When N on the Al site (N_{Al}) in aluminium nitride (net spin 1 μB at charge -3 and 0 μB at charge -4, in a metastable form at charge -3) is calculated with DD-r²SCAN (remark: an unsure charge correction; one vibration describes it poorly; such barriers missed their lab check, and real ones can be far lower), the electron capture barrier Eb (classical, CCD, initial charge state q = -3) is 0.05 eV and the Marcus barrier for electron capture in charge state -3 is 0.04 eV.

When a freestanding [2-1-10]-oriented nanowire, 1.54 nm in diameter, of hexagonal tungsten monocarbide in No. 187 (52 atoms per repeat, as W26C26) is calculated with RPBE on rescaled r²SCAN geometries (remark: this method missed its lab check on elements' work functions), the work function is 4.57 eV.

When an O atom (in O3Ru; bonded to Ru, and to 2 Ru of the surface) of the adsorbed product of the step RuO4 → RuO3* + O* on clean Ru(0001) surface (coverage 0.99 per nm²) is calculated with RPBE ΔSCF on r²SCAN+rVV10 geometries (remark: not checked against measurements; the product may have lower forms), the O 1s core-level shift (CLS) from O bound to Ru in gas-phase RuO4 after conversion to the vacuum scale by adding the adsorbate-free surface's work function is -4.30 eV.

When a complex of Zn at a substitutional site and a C interstitial defect (Zn_{Si}–C_{i}) in elemental silicon (charge -1, spin 1/2, about C2v symmetry, nucleus: Si with 4 Si at 2.33 to 2.36 Å, 3.19 Å from the atom with the most spin, mean of 4 alike) is calculated with DD-PBE0 on HSE06 geometries (remark: a lower, rearranged state exists; the isotropic part lacks core polarization), the Fermi-contact hyperfine coupling a for silicon-29 is -35.0 MHz and the anisotropic HF interaction constant b for ²⁹Si (defined by A∥ = a + 2b) is -3.08 MHz.

We ran r²SCAN ΔSCF on r²SCAN+rVV10 geometries on a surface O atom (bonded to Ga and 2 Zn; 2.8 Å below the adsorbate-free surface's top heavy atom) beside intact adsorbed pyridine on amorphous InGaZnO4 with 6.9 OH per nm² (coverage 0.86 per nm²) (remark: its lab check passed, but had no case like this; one small patch, and a learned potential made the glass; the surface is metastable, as it has a lower form; a bond of the surface opens) and found that its O 1s XPS binding energy referred to the vacuum level of the surface before adsorption and calibrated to a single measured peak is 534.72 eV, its O 1s relative binding energy (substrate line set to zero) is 0.17 eV, its O 1s BE shift from the substrate line (initial-state part only) is -0.23 eV and its final-state term of ΔEB(O 1s) relative to the substrate peak is 0.40 eV.

When the gas-phase reaction AlH3(NMe3) + HF → AlH2F(NMe3) + H2 is calculated with transition-state theory on ωB97M-V//PBE0-D3(BJ) (remark: not checked against measurements; the reactants first form a complex; the barrier from the reactants' complex may be much higher), the log10 of the pseudo-first-order rate coefficient (s⁻¹) at 200 °C under 100 Pa of the co-reactant is 3.3, the log10 of the pseudo-first-order rate coefficient (s⁻¹) at 300 °C under 100 Pa of the co-reactant is 3.3 and the log10 of the pseudo-first-order rate coefficient (s⁻¹) at 400 °C under 100 Pa of the co-reactant is 3.2.

When BaSnO3 in its perovskite form ((110) film at +2% biaxial strain, space group Cmmm, pseudocubic axes a ≤ b) is calculated with r²SCAN+rVV10 (remark: not checked against measurements), the lattice parameter along the a axis is 4.138 Å, the b-axis length is 4.139 Å, the c lattice parameter is 4.203 Å, the V/f.u. is 71.96 Å^3, the average bond angle at anions shared by neighboring octahedra is 180.0 degrees and the max. cell-angle deviation from 90° is 1.8 degrees.

We ran LAK on r²SCAN geometries on an In atom (neighbours O at 2.03, 2.05, 2.10 and 2.10 Å; nearest metal Zn at 3.08 Å; 2.24 Å from the defect) at an O vacancy (charge +1; the missing O was bonded to 3 In; nearest metals In at 2.1 Å, In at 2.2 Å, In at 2.3 Å, Ga at 3.0 Å and Ga at 3.4 Å) in amorphous mixed oxide of indium, gallium and zinc in the atomic proportions 3:2:1 (remark: not checked against measurements; a learned potential made the glass; it may ionize in a larger cell; the isotropic part lacks core polarization; this form is never the stable one in HSE06) and found that its ¹¹⁵In Fermi contact hyperfine coupling is 231 MHz, its weakest principal hyperfine coupling to the indium-115 nucleus is 215 MHz, its ¹¹⁵In A-tensor principal value (middle by absolute value) is 217 MHz and its A_max(¹¹⁵In) (hyperfine principal value of largest magnitude) is 261 MHz.

When the reaction O-H* + Mo(cht)(CO)3 → O-Mo(CO)3(cht·H)* (Mo(cht)(CO)3 = tricarbonyl(cycloheptatriene)molybdenum) at a full inhibitor layer of trimethoxy(propyl)silane (bound by Si(nPr)(OMe)3 + H* → SiC5H13O2* + CH4O; 2.8 per nm²), less one molecule per cell, on amorphous SiO2 with 4.1 OH per nm² (1.45 nm² cell, gas at 10 Pa) is calculated with transition-state theory on HSE06-D3(BJ)//r²SCAN+rVV10 (remark: not checked against measurements; an unconfirmed saddle; one patch of a glass that a learned potential made; the slab has a lower form; with estimated vibrations), the log10 of the forward rate constant from the adsorbed state (s⁻¹) at 250 °C is -1.9.

When a Pca2_1 Hf0.5Zr0.5O2 (111) slab in vacuum (5 cation layers) (polar axis c, Hf and Zr in alternate planes, 1×2 cell, with 3 × (F⁻ added on the positive face and O replaced by F on the negative face) per 91 Å² cell) is calculated with r²SCAN+rVV10 (remark: not checked against measurements), the average bond length d_avg of F coordinated to 2 metal atoms at the surface with positive polarization charge is 2.16 Å, the mean net Bader charge of F coordinated to 2 metal atoms at the positive polar face is -0.78 e, the average bond length d_avg of O coordinated to 2 metal atoms at the surface with positive polarization charge is 2.01 Å, the mean net Bader charge of O coordinated to 2 metal atoms at the positive polar face is -1.26 e, the average bond length d_avg of O coordinated to 3 metal atoms at the surface with positive polarization charge is 2.18 Å and the mean net Bader charge of O coordinated to 3 metal atoms at the positive polar face is -1.33 e.

We ran rev-vdW-DF2 on the reaction Mo(PF2)2(PF3)2* → Mo(PF2)(PF3)2* + PF2* on Mo(110) (remark: an earlier saddle may be higher) and found that its Mo-F bond length in the transition state (breaking bond) is 2.89 Å, its magnitude of the imaginary frequency at the transition state in the rigid-slab approximation is 43 1/cm, its net atomic Bader charges summed over the adsorbate in the transition state is -1.36 e and its zero-point energy correction to the forward activation energy is -0.02 eV.

We ran HSE06 on r²SCAN geometries on B substituting for Ga at the I2 intrinsic stacking fault on (0001) in hexagonal gallium(III) nitride in No. 186 (charge 0) (remark: not checked against measurements) and found that its ΔE_seg (site adjacent to the fault plane, nearest position, negative = segregation favored) is 0.004 eV and its minimum segregation energy among sites near the fault, negative if attractive is -0.010 eV.